{"formula": "SrZnBiF", "sg": "P4/nmm", "xc": "rev-vdW-DF2", "remark": "doubtful: it includes the strain energy of another functional's geometry", "formation energy [eV/atom]": -1.69}
{"formula": "Ti2Pt2S3Se5", "sg": "No. 6", "xc": "SCAN", "remark": "doubtful: it includes the strain energy of another functional's geometry", "formation energy [eV/atom]": -0.92}